ωB97X-D3(BJ) run on exit-channel complex of the gas-phase InF₃ + AlH₃ → InHF₂ + AlH₂F ligand exchange, S = 0 finished: entropy at 298 K and 1 bar relative to the separated reactants = -136.0 J/(mol K), In-Al distance (additional bond between the two reactants) = 2.88 Å, In-Al Mayer bond order (additional bond between the two reactants) = 0.18, In-H distance (additional bond between the two reactants) = 1.84 Å, In-H Mayer bond order (additional bond between the two reactants) = 0.51, F-Al distance (additional bond between the two reactants) = 1.75 Å
ωB97X-D3(BJ) run on product complex of the gas-phase silylation RuCp2 + SiH4 → Ru(SiH3)Cp + CpH, S = 0 finished: entropy at 298 K and 1 bar relative to the separated reactants = -140.2 J/(mol K), total Hirshfeld charge on the first reactant's atoms = 0.15 e
ωB97X-D3(BJ) run on exit-channel complex of the gas-phase Si(CH₃)₄ + BH₃ → SiH(CH₃)₃ + BH₂CH₃ ligand exchange, S = 0 finished: entropy at 298 K and 1 bar relative to the separated reactants = -118.4 J/(mol K), Si-B distance (additional bond between the two reactants) = 2.28 Å, Si-B Mayer bond order (additional bond between the two reactants) = 0.30, Si-H distance (additional bond between the two reactants) = 2.08 Å, Si-H Mayer bond order (additional bond between the two reactants) = 0.20, total Hirshfeld charge on the first reactant's atoms = 0.15 e
ωB97X-D3(BJ) run on encounter complex of CoCl₂ and HCl en route to the oxidative-addition product CoHCl₃ in the gas phase, quartet electronic state finished: entropy at 298 K and 1 bar relative to the separated reactants = -100.1 J/(mol K), total Hirshfeld charge on the first reactant's atoms = -0.21 e, net spin population on the first reactant's atoms = 2.94